{"compound": "Fe7Co6Ni", "space_group": "P2/m", "system": "-1% biaxial strain in the (001) plane", "method": "r2SCAN meta-GGA", "electronic DOS in a window of about ±0.4 eV centered on the Fermi energy [states/eV per atom]": 0.531, "spin polarisation near the Fermi level [%]": -50.92, "largest local magnetic moment (spin contribution) [μB]": 3.088}
{"compound": "Pb6O", "space_group": "No. 163", "system": "(0001) in-plane biaxial strain of -3%", "method": "TPSS", "electronic DOS in a window of about ±0.4 eV centered on the Fermi energy [states/eV per atom]": 0.426, "average in-plane normal stress (+ tensile, − compressive) [GPa]": -2.149}
{"compound": "In3B3P5As", "space_group": "No. 156", "system": "+1% [0001] uniaxial strain", "method": "GGA-PBE", "electronic DOS in a window of about ±0.4 eV centered on the Fermi energy [states/eV per atom]": 0.128, "strain energy [meV/atom]": 1.239, "axial stress under uniaxial loading (tensile positive) [GPa]": 2.085}
{"compound": "KCo2In9", "space_group": "P6/mmm", "system": "at 0.5 GPa", "method": "GGA-PBE", "electronic DOS in a window of about ±0.4 eV centered on the Fermi energy [states/eV per atom]": 0.365}